Computed values

crystal; symmetry; theory; result; experimental value
CaLaMnSnO6; P1; r2SCAN+U shifted to the HSE06 gap; "refractive index in the long-wavelength limit 2.08; electronic part of the relative permittivity (ε_el) 4.31; n(589 nm) 2.15; Δn (long-wavelength limit) 0.079; Δn at 589 nm 0.081; optical absorption edge at 1 μm⁻¹ (direct transitions only) 2.83 eV"; -
scandium bromide (ScBr3); R-3, rhombohedral; r2SCAN+rVV10 shifted to the HSE06 gap; "refractive index in the long-wavelength limit 1.99; electronic part of the relative permittivity (ε_el) 3.97; n(589 nm) 2.06; Δn (long-wavelength limit) 0.042; Δn at 589 nm 0.051; ν_d 19"; -
manganese sulfide (MnS2); R-3m, rhombohedral; r2SCAN+rVV10 shifted to the HSE06 gap; "refractive index in the long-wavelength limit 3.48; electronic part of the relative permittivity (ε_el) 12.1; n(589 nm) 4.67; Δn (long-wavelength limit) 0.695; Δn at 589 nm 1.021; optical absorption edge at 1 μm⁻¹ (direct transitions only) 1.66 eV"; "MnS2 (hauerite, Pa-3): refractive index 2.69 (at 671 nm); MnS2 (hauerite, pyrite type, Pa-3): electronic permittivity 6.139 (infrared spectrum)"
potassium strontium neptunium telluride (K2SrNpTe4); P2/m, monoclinic; r2SCAN+rVV10 shifted to the HSE06 gap; "refractive index in the long-wavelength limit 2.49; electronic part of the relative permittivity (ε_el) 6.18; n(589 nm) 2.63; Δn (long-wavelength limit) 0.281; Δn at 589 nm 0.317; optical absorption edge at 1 μm⁻¹ (direct transitions only) 1.43 eV"; -
Y2MnO4(AsO4); I-4m2, tetragonal; r2SCAN+U shifted to the HSE06 gap; "refractive index in the long-wavelength limit 1.94; electronic part of the relative permittivity (ε_el) 3.75; n(589 nm) 1.98; Δn (long-wavelength limit) 0.155; Δn at 589 nm 0.172; ν_d 25"; -
HoYCr2O8; F222; r2SCAN+U shifted to the HSE06 gap; "refractive index in the long-wavelength limit 2.16; electronic part of the relative permittivity (ε_el) 4.65; n(589 nm) 2.52; Δn (long-wavelength limit) 0.172; Δn at 589 nm 0.132; optical absorption edge at 1 μm⁻¹ (direct transitions only) 2.31 eV"; -
MoB2O6; Ibam; r2SCAN shifted to the HSE06 gap; "refractive index in the long-wavelength limit 1.97; electronic part of the relative permittivity (ε_el) 3.89; n(589 nm) 2.03; Δn (long-wavelength limit) 0.161; Δn at 589 nm 0.192; ν_d 22"; -
BaCuCmS3; Cmcm, orthorhombic; r2SCAN shifted to the HSE06 gap; "refractive index in the long-wavelength limit 2.47; electronic part of the relative permittivity (ε_el) 6.12; n(589 nm) 2.64; Δn (long-wavelength limit) 0.100; Δn at 589 nm 0.121; optical absorption edge at 1 μm⁻¹ (direct transitions only) 2.71 eV"; -
LiIO2F2; Cmcm, orthorhombic; r2SCAN shifted to the HSE06 gap; "refractive index in the long-wavelength limit 1.78; electronic part of the relative permittivity (ε_el) 3.17; n(589 nm) 1.81; Δn (long-wavelength limit) 0.242; Δn at 589 nm 0.263; ν_d 36"; -
PCl3; Pnma, orthorhombic; r2SCAN+rVV10 shifted to the HSE06 gap; "refractive index in the long-wavelength limit 1.82; electronic part of the relative permittivity (ε_el) 3.31; n(589 nm) 1.86; Δn (long-wavelength limit) 0.141; Δn at 589 nm 0.154; ν_d 29"; -
BiCuSF2; Cmcm, orthorhombic; r2SCAN shifted to the HSE06 gap with spin–orbit coupling; "refractive index in the long-wavelength limit 2.36; electronic part of the relative permittivity (ε_el) 5.56; n(589 nm) 2.55; Δn (long-wavelength limit) 0.283; Δn at 589 nm 0.422; optical absorption edge at 1 μm⁻¹ (direct transitions only) 2.76 eV"; -
BaTeO3; P21, monoclinic; r2SCAN shifted to the HSE06 gap; "refractive index in the long-wavelength limit 1.74; electronic part of the relative permittivity (ε_el) 3.03; n(589 nm) 1.78; Δn (long-wavelength limit) 0.069; Δn at 589 nm 0.077; ν_d 31"; -
C16H6O8Zn2; C2/c, monoclinic; r2SCAN+rVV10 shifted to the HSE06 gap; "refractive index in the long-wavelength limit 1.79; electronic part of the relative permittivity (ε_el) 3.22; n(589 nm) 1.86; Δn (long-wavelength limit) 0.393; Δn at 589 nm 0.481; ν_d 15"; -
PtS6Cl2; P-1, triclinic; r2SCAN+rVV10 shifted to the HSE06 gap; "refractive index in the long-wavelength limit 2.39; electronic part of the relative permittivity (ε_el) 5.72; n(589 nm) 2.53; Δn (long-wavelength limit) 0.582; Δn at 589 nm 0.675; optical absorption edge at 1 μm⁻¹ (direct transitions only) 3.01 eV"; -
C13H13N3O; Pc; r2SCAN+rVV10 shifted to the HSE06 gap; "refractive index in the long-wavelength limit 1.81; electronic part of the relative permittivity (ε_el) 3.27; n(589 nm) 1.87; Δn (long-wavelength limit) 0.261; Δn at 589 nm 0.305; ν_d 16"; -
Ag2Sc2ZrS6; P-31m; r2SCAN shifted to the HSE06 gap; "refractive index in the long-wavelength limit 2.87; electronic part of the relative permittivity (ε_el) 8.26; n(589 nm) 3.60; Δn (long-wavelength limit) 0.018; Δn at 589 nm 0.255; optical absorption edge at 1 μm⁻¹ (direct transitions only) 2.14 eV"; -
Yb(BH4)2; P42/m, tetragonal; r2SCAN shifted to the HSE06 gap with spin–orbit coupling; "refractive index in the long-wavelength limit 1.83; electronic part of the relative permittivity (ε_el) 3.33; n(589 nm) 1.92; Δn (long-wavelength limit) 0.041; Δn at 589 nm 0.056; ν_d 8.5"; -
intermetallic Cs2Au2Hg; C2/c, monoclinic; r2SCAN shifted to the HSE06 gap; "refractive index in the long-wavelength limit 3.42; electronic part of the relative permittivity (ε_el) 11.7; n(589 nm) 2.99; Δn (long-wavelength limit) 0.579; Δn at 589 nm 1.076; optical absorption edge at 1 μm⁻¹ (direct transitions only) 0.72 eV"; -
HfGeCl6; P-31c, trigonal; r2SCAN+rVV10 shifted to the HSE06 gap; "refractive index in the long-wavelength limit 2.01; electronic part of the relative permittivity (ε_el) 4.05; n(589 nm) 2.09; Δn (long-wavelength limit) 0.120; Δn at 589 nm 0.152; ν_d 18"; -
sodium lead yttrium bromide (NaPbYBr6); P-31c, trigonal; r2SCAN shifted to the HSE06 gap with spin–orbit coupling; "refractive index in the long-wavelength limit 1.99; electronic part of the relative permittivity (ε_el) 3.96; n(589 nm) 2.08; Δn (long-wavelength limit) 0.016; Δn at 589 nm 0.015; ν_d 15"; -
sodium beryllium sulfide (Na6BeS4); P63mc, hexagonal; r2SCAN shifted to the HSE06 gap; "refractive index in the long-wavelength limit 1.92; electronic part of the relative permittivity (ε_el) 3.67; n(589 nm) 1.98; Δn (long-wavelength limit) 0.012; Δn at 589 nm 0.015; ν_d 18"; -
potassium thallium magnesium bromide (KTlMgBr4); P21/m, monoclinic; r2SCAN+rVV10 shifted to the HSE06 gap; "refractive index in the long-wavelength limit 1.82; electronic part of the relative permittivity (ε_el) 3.33; n(589 nm) 1.87; Δn (long-wavelength limit) 0.034; Δn at 589 nm 0.037; ν_d 26"; -
cesium potassium indium chloride (Cs3K2InCl6); C2/m, monoclinic; r2SCAN+rVV10 shifted to the HSE06 gap; "refractive index in the long-wavelength limit 1.68; electronic part of the relative permittivity (ε_el) 2.82; n(589 nm) 1.71; Δn (long-wavelength limit) 0.003; Δn at 589 nm 0.003; ν_d 27"; -
Co2Te3O8; C2/c, monoclinic; r2SCAN+U shifted to the HSE06 gap; "refractive index in the long-wavelength limit 2.05; electronic part of the relative permittivity (ε_el) 4.18; n(589 nm) 2.11; Δn (long-wavelength limit) 0.124; Δn at 589 nm 0.139; ν_d 24"; -
rubidium lithium ruthenium chloride (Rb2LiRuCl6); P-3m1, trigonal; r2SCAN+rVV10 shifted to the HSE06 gap; "refractive index in the long-wavelength limit 1.83; electronic part of the relative permittivity (ε_el) 3.35; n(589 nm) 1.94; Δn (long-wavelength limit) 0.030; Δn at 589 nm 0.164; optical absorption edge at 1 μm⁻¹ (direct transitions only) 2.18 eV"; -
RbMgMnBr5; C2/c; r2SCAN+U+rVV10 shifted to the HSE06 gap; "refractive index in the long-wavelength limit 1.77; electronic part of the relative permittivity (ε_el) 3.13; n(589 nm) 1.81; Δn (long-wavelength limit) 0.030; Δn at 589 nm 0.034; ν_d 32"; -
C16H18Cl2N4; P-1, triclinic; r2SCAN+rVV10 shifted to the HSE06 gap; "refractive index in the long-wavelength limit 1.74; electronic part of the relative permittivity (ε_el) 3.02; n(589 nm) 1.77; Δn (long-wavelength limit) 0.321; Δn at 589 nm 0.354; ν_d 31"; -
SrCuPuS3; Cmcm; r2SCAN shifted to the HSE06 gap; "refractive index in the long-wavelength limit 2.59; electronic part of the relative permittivity (ε_el) 6.73; n(589 nm) 2.52; Δn (long-wavelength limit) 0.246; Δn at 589 nm 0.746; optical absorption edge at 1 μm⁻¹ (direct transitions only) 1.55 eV"; -
BaLaFeNbO6; I-4, tetragonal; r2SCAN+U shifted to the HSE06 gap; "refractive index in the long-wavelength limit 2.22; electronic part of the relative permittivity (ε_el) 4.92; n(589 nm) 2.31; Δn (long-wavelength limit) 0.009; Δn at 589 nm 0.022; optical absorption edge at 1 μm⁻¹ (direct transitions only) 2.75 eV"; -
Nd4N2Se3; C2/c; r2SCAN shifted to the HSE06 gap; "refractive index in the long-wavelength limit 2.62; electronic part of the relative permittivity (ε_el) 6.84; n(589 nm) 2.84; Δn (long-wavelength limit) 0.056; Δn at 589 nm 0.086; optical absorption edge at 1 μm⁻¹ (direct transitions only) 2.42 eV"; -
sodium lead thorium selenide (Na2PbThSe4); P2/m, monoclinic; r2SCAN+rVV10 shifted to the HSE06 gap; "refractive index in the long-wavelength limit 2.60; electronic part of the relative permittivity (ε_el) 6.73; n(589 nm) 2.83; Δn (long-wavelength limit) 0.227; Δn at 589 nm 0.311; optical absorption edge at 1 μm⁻¹ (direct transitions only) 3.01 eV"; -
rubidium erbium zinc telluride (RbErZnTe3); Cmcm, orthorhombic; r2SCAN+rVV10 shifted to the HSE06 gap; "refractive index in the long-wavelength limit 2.55; electronic part of the relative permittivity (ε_el) 6.50; n(589 nm) 2.82; Δn (long-wavelength limit) 0.169; Δn at 589 nm 0.302; optical absorption edge at 1 μm⁻¹ (direct transitions only) 2.30 eV"; -